Simulation summary

Ca interstitial in a-SiO2, Fermi level at mid-gap / DD-PBE0 on r2SCAN geometries (remark: not checked against measurements; a learned potential made the glass) / ground-state charge state: 2 e
the reaction HCN* → CH* + N* on Ru(10-11) / harmonic transition-state theory on rev-vdW-DF2 (remark: this method missed its lab check on barriers) / log10(k1/s⁻¹), forward step, T = 200 °C: 4.7 / log10(k1/s⁻¹), forward step, T = 300 °C: 6.2 / log10(k1/s⁻¹), forward step, T = 400 °C: 7.2 / log10(k_rev/s⁻¹) at 300 °C, per site at unit coverages: -4.5 / log₁₀ of the surface reaction probability per collision from the gas phase at 300 °C: 0.0
InGaZnO4 (amorphous, quench rate = 270 K/ps), O atom (neighbours Ga at 2.07 Å (which has 5 O), In at 2.16 Å (6 O), In at 2.16 Å (6 O), In at 2.19 Å (4 O); 2.85 Å from the defect) at an O vacancy (charge +1; the missing O was bonded to 1 In and 2 Zn; nearest metals Zn at 1.7 Å, In at 1.9 Å, Zn at 2.3 Å, In at 3.3 Å and Zn at 3.3 Å) / LAK on r2SCAN geometries (remark: not checked against measurements; a learned potential made the glass; it may ionize in a larger cell; this form is never the stable one in HSE06) / ¹⁷O Fermi contact term: -60.8 MHz / smallest-magnitude principal value of the ¹⁷O hyperfine tensor: -52.2 MHz / ¹⁷O hyperfine principal value (intermediate in magnitude): -52.6 MHz / principal ¹⁷O hyperfine coupling constant of largest magnitude: -77.7 MHz
amorphous SiO2 with 4.1 Si-CH3 groups/nm², MoOCl4 adsorbed, 1.45 nm² cell / ωB97M-V//r2SCAN+rVV10 (remark: not checked against measurements; one patch of a glass that a learned potential made; the slab may have a lower form) / molecular adsorption energy (negative if bound): -0.67 eV
anatase TiO2 with 1 La for Ti and 1 interstitial H in 8 formula units, lowest arrangement found, stress-free, space group P1, the ideal anatase cell's axes a ≤ b / r2SCAN+rVV10 (remark: not checked against measurements; the cell is polar, so this may be a frozen ferroelectric's response; includes local shifts around the defects) / ionic polarisation (point-charge model, formal valences): 6.8 μC/cm²
O⁻ + ReOCl2⁺ ion-pair channel of gas-phase ReO2Cl2 under electron impact / ωB97M-V//ωB97X-D3(BJ) (remark: not checked against measurements; a ground state's spin is unsure) / 0 K thermochemical threshold energy: 13.14 eV
one Zn adatom on unsupported graphene with a divacancy whose 4 edge carbons are replaced in alternation by N and O, where it lands / r2SCAN+rVV10 / QB(Zn): 0.74 e / local magnetic moment on the Zn atom from Hirshfeld partitioning: 0.66 μB / net magnetic moment (spin): 1 μB / nearest-neighbour Zn–N distance: 2.10 Å / nearest-neighbour Zn–O distance: 2.23 Å
Σ3 (111)[1-10] symmetric tilt CSL boundary in CsCl-type RuAl with Al substituted by Ni, one solute atom per 0.62 nm² / RPBE (remark: not checked against measurements) / energy of the solute at its most stable segregation site minus that on a substitutional site in bulk RuAl: -0.31 eV
TiO2 in the amorphous state, one H2 molecule, at one cell's bottleneck, in a ring of 5 Ti and 5 O atoms, centred 1.11 Å from the nearest atom of the undisturbed glass, closest contact H to O 1.98 Å, at the transition state / r2SCAN+rVV10 (remark: a learned potential made the glass; for the intact gas, which may also react with the glass) / harmonic wavenumber ν̃ of the highest-frequency guest mode in a rigid glass matrix: 4250 cm⁻¹ / 2nd highest harmonic eigenfrequency of the guest with the glass immobilised: 1040 cm⁻¹ / 3rd highest harmonic normal-mode frequency of the gas species with the glass network fixed: 890 cm⁻¹ / ω_harm of the guest (4th highest mode, fixed host): 650 cm⁻¹ / ω_harm of the guest (5th highest mode, fixed host): 350 cm⁻¹
(0001) surface of β-Si3N4 with 6.0 OH and 6.0 NH groups per square nanometre, reaction O-H* + Ru(EtCp)2 → O-Ru(EtCp)* + EtCpH (Ru(EtCp)2 = bis(ethylcyclopentadienyl)ruthenium), 1.50 nm² cell, gas at 10 Pa / transition-state theory on r2SCAN+rVV10 (remark: this method missed its lab check on sticking probabilities; the slab has a lower form) / Arrhenius Ea of the reaction from the adsorbed state at 250 °C: 1.72 eV / log10(ν / s⁻¹) of the reaction out of the adsorbed state at 250 °C: 12.7 / log10[k(250 °C)/s⁻¹] for the adsorbed precursor state reacting: -3.9 / log10 of the back-reaction rate constant in s⁻¹ at 250 °C: 11.4 / log10 of the reaction probability per impingement at T = 250 °C: -18.5
C (Fd-3m), γ-line for a rigid shift of 1/6[11-2] on the (111) plane, in the glide set, under 2% tensile biaxial strain in the plane / DFT-r2SCAN / Burgers vector magnitude of the slip: 1.482 Å
methylated silica glass (SiCOH) with equal numbers of methyl groups and Si atoms (simulation cell Si22C22O33H66), reaction Si-CH3 + HF → Si-F + CH4 of one molecule with one Si-CH3 bond, at one 1.85 Å bond picked for a low product, with the attacked Si bonded to 3 O and 1 C, and the leaving C to 3 H and 1 Si at angles of 110°, 110° and 113° to the bond / rev-vdW-DF2 on r2SCAN+rVV10 geometries (remark: not checked against measurements; the glass is a bond-switching model) / insertion energy of the intact molecule from the gas phase to a site beside the bond in the empty glass: -0.20 eV
surface reaction TaF5(ads) + AlH3(ads) → AlH3F(ads) + TaF4(ads) on Al-terminated Al3Ta(110) / r2SCAN+rVV10//rev-vdW-DF2 (remark: the same calculation in rev-vdW-DF2 missed its lab check) / activation energy relative to the separately adsorbed reactants: 0.48 eV
NiAl (Pm-3m), stoichiometric crystal / r2SCAN + transition-state theory with r2SCAN vibrations (remark: this method missed its lab check on diffusion in compounds; a lower path may exist) / diffusion activation energy Q at 300 °C for net transport of entire formula units (not tracer diffusion): 3.46 eV / lg(D/(cm²/s)) for net, non-tracer transport of entire formula units, T = 100 °C: -47.1 / lg(D/(cm²/s)) for net, non-tracer transport of entire formula units, T = 300 °C: -30.7 / lg(D/(cm²/s)) for net, non-tracer transport of entire formula units, T = 400 °C: -26.2 / Arrhenius prefactor of the formula-unit diffusivity for net mass transport, non-tracer: 0.5 cm²/s / activation volume for net-transport (non-tracer) diffusion of whole formula units: 1.12 atomic volumes
(2×1) Si(100) with H on every dimer atom, one each, etch step (*Si)2SiF2 + HF(g) + NH3(g) → (*Si)SiF3 + *SiH + NH3(g) (HF breaking the Si-Si back bond, with NH3 as the proton's relay; once the site has reacted with 1 HF), 1.18 nm² cell / transition-state theory on ωB97M-V//r2SCAN+rVV10 (remark: r2SCAN+rVV10 missed its lab check on barriers) / log10 of the rate constant (s⁻¹) from the adsorbed state at 25 °C: 1.4 / log10 of the rate constant (s⁻¹) from the adsorbed state at 250 °C: 5.8 / log10 of the rate constant (s⁻¹) from the adsorbed state at 600 °C: 8.2
[Fe(NH3)3(OH)(H2O)]+ in water, trigonal bipyramidal, quintet / B3LYP-D4/C-PCM with no outer waters / shortest bond length from Fe to ammonia: 2.160 Å / longest bond length from Fe to ammonia: 2.229 Å / iron–hydroxide bond length: 1.937 Å / Fe–OH2 bond length: 2.327 Å
Al7BN8 (Cm), substitutional hafnium impurity at the aluminum site, an ordered alloy, on the 4b site with 4 N neighbours at a mean 1.90 Å / DD-RSH-CAM (remark: spin-orbit coupling matters here, and is left out; less sure for a partly filled d or f shell; the carriers may be the host's own; a charge may not be stable; this method missed its lab check) / (−/3−) thermodynamic transition level above the valence band edge: 5.60 eV / (−/3−) thermodynamic transition level below the conduction band edge: 0.31 eV
gaseous SiEt3, name: triethylsilicon / B2GP-PLYP-D3(BJ)//ωB97X-D3(BJ) / adiabatic electron affinity (AEA): 0.91 eV
gaseous Cu(hfac)2, from the crystal with space group P-1, 1 formula unit per primitive cell / rev-vdW-DF2 / dipole moment μ: 0.00 D / mean Cu-O bond length: 1.927 Å
half-monolayer (2×1) phase of O in triply coordinated sites on Mo(110), C atom (bonded to H, C and N; one of 2 alike) of intact adsorbed 1,3-dimethylimidazol-2-ylidene, coverage 0.89 per nm² / r2SCAN ΔSCF on r2SCAN+rVV10 geometries (remark: not checked against measurements) / core-level C 1s binding-energy shift (relative to C bonded to H, C and N in gaseous IMe, after adding the adsorbate-free surface's work function): 0.03 eV / initial-state part of the C 1s shift (relative to C bonded to H, C and N in gaseous IMe, after adding the adsorbate-free surface's work function): 2.02 eV / final-state (screening) part of the C 1s shift (relative to C bonded to H, C and N in gaseous IMe, after adding the adsorbate-free surface's work function): -1.99 eV
Al,Ta-codoped polar orthorhombic Hf0.5Zr0.5O2 (Pca2₁) with 6.25% Al and 6.25% Ta on the cation sites, (001) film at -2% biaxial strain, one quasi-random Hf14Zr14Al2Ta2O64 cell / r2SCAN+rVV10 / CN_eff(Al): 5.2 / mean bond length around Al: 1.916 Å / CN_eff(Hf): 6.7 / mean bond length around Hf: 2.112 Å / CN_eff(Zr): 6.7 / mean bond length around Zr: 2.127 Å
gaseous CH3CO⁻, singlet, anion of: acetyl radical / ωB97X-D3(BJ) / shortest C–H bond length: 1.098 Å / largest carbon–hydrogen bond length: 1.106 Å / C–C distance: 1.578 Å / carbon–oxygen bond length: 1.233 Å
monoclinic HfO2 (P21/c), Cu on Hf's site, net spin 2 μB at charge -1 and 1 μB at charge -2, in a metastable form at charge -2 / DD-r2SCAN (remark: the spin is unsure; such values missed their lab check) / vertical emission energy for recombination of a conduction band electron with the defect in charge state -1: 3.39 eV / E_abs for electron photoemission to the conduction band from q = -2 (vertical): 5.40 eV
bare TiN(100), reaction Mo(C6H6)2 → C12H11Mo* + H* (by C-H scission, on the surface's metal atoms), 1.16 nm² cell / r2SCAN+rVV10 / Bader atomic charge of the Ti atom taking part in the reaction, at the transition state: 1.91 e / Bader atomic charge of the C atom taking part in the reaction, at the transition state: -0.28 e / Bader atomic charge of the H atom taking part in the reaction, at the transition state: -0.13 e
gas-phase reaction ZrF(NMe2)3 → ZrF(NMe2)2 + NMe2 / a collision-limit estimate on PBE0-D3(BJ) (remark: not checked against measurements) / upper limit of log10 k∞ (k∞ in s⁻¹) at 200 °C: -19.1 / upper limit of log10 k∞ (k∞ in s⁻¹) at 300 °C: -12.3 / upper limit of log10 k∞ (k∞ in s⁻¹) at 400 °C: -7.6
single Si adatom on the Ca-terminated surface of the CrB-type CaSi(010) slab, ideal cut, lowest-energy termination / DFT-r2SCAN (remark: this method missed its lab check on pure metals' adatoms; uses lower magnetic states in which it wasn't relaxed) / migration barrier parallel to [001]: 1.41 eV / ΔEf + ΔEm for diffusive transport along [001], stoichiometric crystal at 300 °C: 1.94 eV / hopping barrier across [001]: 1.62 eV / Arrhenius activation energy for diffusion (formation + migration) at right angles to [001], stoichiometric material at 300 °C: 2.16 eV
O-site vacancy in amorphous quaternary In–Ga–Zn–O, In:Ga:Zn = 2:1:2, mean over sites / DFT-r2SCAN (remark: a learned potential made the glass; not checked against measurements; the RPA puts such levels lower in energy; leaves out sites that trap nothing, so probably too deep for the whole film; some of its traps are shallow in r2SCAN, and may ionise in a larger cell) / (2+/0) thermodynamic transition level below the conduction band edge: -0.50 eV / trap depth below EC of the (+2/0) level, after any downhill migration hop in each charge state: -0.61 eV / EC − ε(+2/0), both charge states at one site: -0.18 eV
pristine W(110), reaction [C2H5S]* + HfCp(NMe2)3 → NMe2* + [C2H5S]Hf(C5H5)(NMe2)2 (HfCp(NMe2)3 = (cyclopentadienyl)tris(dimethylamido)hafnium) at a full inhibitor layer of ethanethiol (bound by EtSH → C2H5S* + ½ H2; 6.1 per nm²), less one molecule per cell,, 1.48 nm² cell, gas at 10 Pa / transition-state theory on rev-vdW-DF2//r2SCAN+rVV10 (remark: not checked against measurements; from a constrained structure, not a true saddle; with estimated vibrations) / log10[k(250 °C)/s⁻¹] for the adsorbed precursor state reacting: -12.7
electron-induced loss of a singly charged chlorine cation from gas-phase IrHCl2 leaving neutral IrHCl and 2 free electrons / PBE0-D3(BJ)//ωB97X-D3(BJ) (remark: not checked against measurements) / 0 K thermochemical threshold energy: 16.84 eV
SiH2Cl2 adsorbed on Co(0001), with a full layer of H in fcc hollows, coverage 1.19 per nm², intact / r2SCAN+rVV10 (remark: not checked against measurements) / binding energy to the surface (negative if bound): -0.36 eV
Mn interstitial in a-SiO2, charge +3, Fermi level at mid-gap, mean over cells' lowest sites / HSE06 on r2SCAN geometries (remark: not checked against measurements; a learned potential made the glass) / insertion energy relative to an isolated Mn atom: 3.34 eV
gas-phase dissociative ionization e⁻ + TaCl5(py) → TaCl4(py)⁺ + Cl + 2 e⁻, py: pyridine / ωB97M-V//ωB97X-D3(BJ) (remark: not checked against measurements) / 0 K thermochemical threshold energy: 10.18 eV